Simulation summary

Crystal & Space group & Theory & Density of states at the Fermi level [per eV per atom] \\
\hline
Au2ZnAl6 & No. 71 & r²SCAN & 0.25 \\
YZr3 & No. 194 & r²SCAN & 0.68 \\
ZrCoNiGa & No. 216 & r²SCAN & 0.18 \\
CoNi7 & No. 225 & r²SCAN & 1.00 \\
KNp2S4 & P2/m & r2SCAN+rVV10 & 0.19 \\
Sc2HfCo2 & No. 15 & r²SCAN & 0.74 \\
MgNiIn4 & No. 140 & r²SCAN & 0.39 \\
LaYGa2 & No. 38 & r²SCAN & 0.60 \\
ordered Hf0.5Zr1.5Bi & No. 65 & r²SCAN & 0.70 \\
Ca4Ni13C4 & No. 65 & r²SCAN & 0.53 \\
BiMgAuTe3 & No. 11 & r2SCAN+rVV10 & 0.26 \\
Ni5RuZn4 & No. 123 & r²SCAN & 0.57 \\
CeY3Ru3 & No. 160 & r²SCAN & 0.52 \\
Pt6CuZn3 & No. 11 & r²SCAN & 0.54 \\
RbMnSe2 & I-4m2 & r2SCAN+rVV10 & 0.42 \\
RhPd14Sn & Amm2 & r²SCAN & 1.19 \\
LaRuGa2 & No. 62 & r²SCAN & 0.21 \\
Ba3LaSe4 & No. 65 & r2SCAN+rVV10 & 0.28 \\
LaY2Te3 & No. 164 & r2SCAN+rVV10 & 0.58 \\
ScHf3Zr4N8 & No. 166 & r²SCAN & 0.31 \\
Tl3Bi2MnSe6 & No. 12 & r2SCAN+rVV10 & 0.31 \\
Sc4ON & No. 74 & r²SCAN & 0.68 \\
Pd2AuZn & No. 225 & r²SCAN & 0.25 \\
NbPt2Cu & P4/mmm & r²SCAN & 0.63 \\